Computed values

- NbMo2O6 (No. 102): r²SCAN+U ΔG_OH* -0.14 eV, O₂ evolution overvoltage 0.93 V, ΔG_O* − ΔG_OH* 0.89 eV, absolute deviation of the OH* → O* reaction free energy from 1.6 eV 0.71 eV